Simulation summary

a-InGaZnO4 (cooling rate 270 K/ps), H atom (of a hydroxyl; nearest O at 0.992 and 1.73 Å; its O has In at 2.18 Å (which has 6 O), In at 2.23 Å (6 O)) at interstitial H (charge -1; as a hydroxyl; nearest metals Zn at 2.6 Å, In at 2.6 Å, In at 2.7 Å, Ga at 3.0 Å and In at 3.4 Å)
functional: DFT-r2SCAN
remark: such values missed their lab check, which had only other elements; a learned potential made the glass; metals trap two of the electrons, and in HSE06 such forms are almost never as stable as charge +1
quadrupolar coupling C_Q(²H): 0.212 MHz
asymmetry parameter η of the electric field gradient tensor: 0.12